DFT results

| compound | symmetry | case | theory | remark | result |
|---|---|---|---|---|---|
| NaLiAsPN4 | No. 82 | - | GGA-PBE | - | calculated VBM–CBM gap 4.03 eV |
| In2Ga3As4Sb | No. 8 | - | GGA-PBE | doubtful: it includes the strain energy of another functional's geometry | ΔE_f -0.25 eV atom⁻¹ |
| Ti5NiBSi2 | No. 38 | - | GGA-PBEsol | - | DOS within ~0.4 eV of E_F 0.925 states/eV per atom; mixing energy relative to Ti6BSi2 and Ni6BSi2 in the P-62m structure -1.464 meV per atom |
| Co3Cu3Cd2N2 | No. 115 | Mn incorporated on the Cu sublattice (site 2 of 2), 8.33% Mn | GGA-PBE | doubtful | maximum local spin moment 2.486 μB |